Simulation summary

Compound; Symmetry; Case; Theory; Remark; Result
Ag2Ca4Sr; P21/m, no. 11; -; DFT-PBEsol; -; volume 32.8 Å³/atom
Hf6ZrCN6; R3m; -; rev-vdW-DF2; -; density of states within about 0.4 eV of the Fermi level 0.271 states/eV per atom
Hg3AgScY; P1, no. 1; -; GAM; doubtful: it includes the strain energy of another functional's geometry; energy of mixing from YScAg4 and YScHg4 in the C2/m structure 62.89 meV/atom
Al3CuCo; R3m, no. 160; -; EAM (force field); without LO-TO splitting; highest zone-center phonon 294 cm-1
NbMo2ReS8; Pmm2; neutral Mo interstitial, 24-atom cell, from the pure elements; optB88-vdW; doubtful: it includes the strain energy of another functional's geometry; formation energy 0.61 eV
ZrTa2AlC2; P63/mmc; neutral Al vacancy, 48-atom cell; DFT-r2SCAN; doubtful: the average over energy may be far from the value at the Fermi level itself, and can even change the other way; density of states within about 0.4 eV of the Fermi level 0.321 states/eV per atom
Ni2Rh3InCo10; Pm, no. 6; -; DFT-HSE06; doubtful: it includes the strain energy of another functional's geometry; energy of mixing from Co5In2Ni and Co5Rh2Ni in the R3m structure -73.60 meV/atom
Mo2WTa3 (1 1 0) surface; P4/mmm, no. 123; 9.0 Å thick film; DFT-r2SCAN; -; surface energy 2.94 J/m2
GaAu2Sr; P63/mmc, no. 194; -; DFT-r2SCAN; -; volume 23.6 Å³/atom
Ca2BaPSb; P4mm, no. 99; -; SevenNet-l3i5 (machine-learned potential); -; "shear modulus (Hill average) 8.39 GPa; Young's modulus (Hill average) 22.22 GPa; elastic constant C11 44.37 GPa; elastic constant C12 13.99 GPa; elastic constant C13 13.91 GPa; elastic constant C33 24.77 GPa"
Ga4IrCa; Pmma, no. 51; -; DFT-r2SCAN; -; volume 18.2 Å³/atom
Mn5Nb4Zr (1 1 0) surface; P4/mmm, no. 123; 6.5 Å thick film; MACE-MPA-0 (machine-learned potential); -; surface energy 1.95 J/m2
carbon nitride imide (HC2N3); -; (1 1 0) surface, 11.6 Å thick film; r2SCAN+D3(BJ)-ATM; -; ionization potential 6.83 eV
Hf2Mo3Si4; P21/c; (010) surface, 10.0 Å film; PET-OMat-S (machine-learned potential); -; surface energy 2.21 J/m2
GaAlFe2La4C2; I4/mmm, no. 139; -; rMS-RPBEl; doubtful; formation energy -0.22 eV/atom
Cu2MnSiSe4; I-42m; neutral Cu vacancy, 32-atom cell; r2SCAN+rVV10; -; "net spin moment of the cell 19 μB; largest spin moment on one atom 4.394 μB"